First-principles data

- a single Nb adatom on Ti(0001): DFT (PBEsol) (remark: the program warned about an electronic state; functionals disagree on its spin) distance to the nearest Ti atom (at the easiest hop's saddle) 2.50 Å, height above the clean surface's outermost atom (at the easiest hop's saddle) 1.74 Å, magnitude of its Hirshfeld spin moment (at the easiest hop's saddle) 1.19 μB